## atomistic model 2 of the all-amorphous SiO$_2$-on-InGaZnO$_4$ stack, Ga atom (bonded to 5 O at 1.79 to 2.16 Å; 2.7 Å from the defect's centre; 4.7 Å into the amorphous InGaZnO4 from the interface) at an O vacancy with added N (charge +5; 2.8 Å into the amorphous InGaZnO4 from the interface) in a stack
r²SCAN ΔSCF on HSE06 geometries results
remark: atoms' shifts narrowly missed their lab check; one small model of the interface; includes a wider rearrangement of the stack; an unsure alignment; atoms move off their sites; the defect has rebonded away from its first site
defect-induced shift in the Ga 2p binding energy of the same atom: 1.03 eV

## the transition state for diffusion of F into the Al-terminated RuAl(100) surface, the most weakly bound atom of an adsorbed layer of 9.8 F atoms/nm² (7 per cell), with the others left on the surface, between its most stable site on the surface and that up to 2.15 Å deep
rev-vdW-DF2 results
remark: the saddle leads to a state with another adatom moved
height of F relative to the top atomic plane of the clean surface: 0.07 angstrom
F–Al nearest-neighbour distance: 1.70 angstrom
distance d_F–F to the nearest neighbouring F of the overlayer: 2.49 angstrom
q$_{Bader}$(F): -0.84 e

## the aqueous oxidation of the Ge-Ge bond of GeH(OH)2-GeH3 (a cluster model of germanium) by ClO⁻, 3 further explicit waters, etchant at 1 mol/L, multistep oxidation
PBE0-D3(BJ)/SMD//B3LYP-D4 results
remark: this method missed its lab check; no saddle was found, so a constrained structure stands in for it; in ωB97M-V/SMD it lies below a neighboring minimum, so is no barrier from that side
relative Gibbs energy of TS1 (Ge-O formation, 25 °C, separated reactants taken as zero): 35.6 kJ/mol

## F_i point defect near the interface of a-Al$_2$O$_3$ on a-InGaZn$_4$O$_7$, a-Al$_2$O$_3$ side, 0.1 Å from interface 1, nearest neighbors 1 Al and 1 Zn (q = +1), 2 Al (q = -1)
r2SCAN results
remark: one site in one model; shallow levels aren't counted; includes a wider rearrangement of the stack; the defect moves or rebonds away from this site
most stable defect charge state with the Fermi energy at the amorphous InGaZn$_4$O$_7$ valence-band edge: 0.00 e
stable charge state with the Fermi level at the conduction band minimum of a-InGaZn$_4$O$_7$: -1 e

## a shorted capacitor of polar (Pca21) Hf0.5Zr0.5O2 (001) between Ti-ended TiN(111) electrodes, 8 cation planes thick, ordered alloy, rock-salt TiN strained to fit the film, abrupt single-domain model, polarization counted from cubic fluorite, with Nb in place of all the outermost cations and 1/2 O added for each outermost cation at its top interface, polarized toward the top interface
TASK on r²SCAN+rVV10 geometries results
remark: the same calculation in HSE06 missed its lab check
Φ$_n$ (P pointing away from the interface): 1.22 eV
Φ$_n$ (P pointing toward the interface): 1.63 eV
E$_F$ − E$_V$ at the interface that the polarisation points away from: 4.13 eV
hole barrier height for polarization directed toward the interface: 3.72 eV

## Pt at the (530)[001] Σ17 symmetric tilt GB in bcc Mo, energetically preferred site, 0.87 nm² of boundary area per solute atom
r2SCAN results
nearest Mo neighbor distance of the Pt solute: 2.54 angstrom
Pt solute charge from Bader analysis: -1.40 e
Voronoi volume of the Pt solute: 16.4 Å³

## clean Ge(001)-2×1, reaction Ge2H6(g) → Ge2H5* + H* (dissociative adsorption; Ge2H5 goes to the Sn atom and H to the Ge atom) at neighbouring atoms of two dimers in one row (bare Ge and bare Sn), 2.56 nm² cell
transition-state theory on rev-vdW-DF2//r²SCAN+rVV10 results
remark: r2SCAN+rVV10 missed its lab check on barriers
lg(r/s⁻¹) per free surface site, gas → TS, 1 Torr, 300 °C: 0.7
lg(r/s⁻¹) per free surface site, gas → TS, 1 Torr, 400 °C: 0.9
lg(r/s⁻¹) per free surface site, gas → TS, 1 Torr, 500 °C: 1.0
log10[k(300 °C)/s⁻¹], starting from the adsorbed state: 8.0
log10[k(400 °C)/s⁻¹], starting from the adsorbed state: 8.6
log10[k(500 °C)/s⁻¹], starting from the adsorbed state: 9.1

## Si2Cl6 adsorbed on bare wurtzite ZnO(10-10), coverage 0.75 per nm², intact
ωB97M-V//r²SCAN+rVV10 results
remark: not checked against measurements; at best metastable, as a reacted form is lower in r2SCAN+rVV10
adsorption energy (negative if bound): -2.41 eV

## the reaction Ni(EtCp)2(g) + 3/2 AlI3(g) → NiAl(s) + 1/2 AlI(g) + 7 C2H2(g) + 4 HI(g)
RPBE//rev-vdW-DF2 results
remark: this method missed its lab check, putting depositions too far uphill
reaction energy (electronic): 17.70 eV
Gibbs free energy change at 200 °C for gaseous reactants and products each at 1 bar: 9.89 eV
Gibbs free energy change at 300 °C for gaseous reactants and products each at 1 bar: 8.51 eV
Gibbs free energy change at 400 °C for gaseous reactants and products each at 1 bar: 7.12 eV

## cubic boron monoarsenide [F$\bar{4}$3m, cubic], W at an interstitial site ($\mathrm{W_{i}}$), neutral charge state
PBEsol results
remark: from a small supercell, whose images affect the defect strongly; the force constants are rough
W–B bond-stretching force constant (4 nearest B neighbours): 8.0 eV/Å²
W–As bond-stretching force constant (6 nearest As neighbours): 9.2 eV/Å²

## SnH$_2$Cl$_2$ + BH$_3$ → SnH$_3$Cl + BH$_2$Cl (gas-phase ligand exchange)
CCSD(T)//ωB97X-D3(BJ) results
remark: not checked against measurements; its basis overbinds saddles with such heavy atoms, so the barrier is probably too low
H(TS) − H(separated reactants) at 298 K on the singlet (S = 0) surface: 1.4 kJ/mol

## p(2×2)-O on Ru(0001) at a quarter monolayer in hcp hollows, band of the skeletal bend at CH bonded to two C and Ru (mixed with the antisymmetric Ru-C stretch of CH bonded to two C and Ru; 3 modes per cell) at the reacting site after the step RuCp2 → C10H9Ru* + H* (RuCp2 dissociates at a C-H bond of a ring), supercell cross-section 1.0 nm²
r²SCAN+rVV10 results
remark: such values missed their lab check in r2SCAN+rVV10; the product may have lower forms
harmonic freq. (intensity-weighted avg.): 596 1/cm
harmonic frequency with H replaced by D: 525 1/cm